First-principles data

We ran r2SCAN meta-GGA on Zn$_4$Cu$_2$Ni$_5$ in P-1 and found that its Ni 3d PDOS per atom integrated over occupied states is 9.0, its mean energy of the filled nickel 3d states measured from the Fermi level is -1.64 eV, its Cu 3d PDOS per atom integrated over occupied states is 9.8, its mean energy of the filled copper 3d states measured from the Fermi level is -3.23 eV, its Zn 3d PDOS per atom integrated over occupied states is 10 and its mean energy of the filled zinc 3d states measured from the Fermi level is -7.59 eV.

We ran HSE06 hybrid DFT on Pa$_2$ThNa$_2$Te$_6$ in C2/m and found that its calculated energy gap is 0.0 eV.

When Ga$_4$Nb$_3$Ti in Pmn2$_1$ is calculated with r2SCAN meta-GGA, the ρλ product along the least favorable axis is 25.6 ×10⁻¹⁶ Ω m².

When C$_{12}$H$_{10}$Ho$_2$O$_{16}$ in P-1 is calculated with r²SCAN+rVV10, the B/G is 2.11, the longitudinal acoustic velocity is 5.08 km/s, the transverse speed of sound is 2.74 km/s, the mean sound velocity v$_m$ is 3.05 km/s, the characteristic Debye temperature Θ is 426 K and the minimal lattice thermal conductivity (k$_{min}$) is 1.3 W m-1 K-1.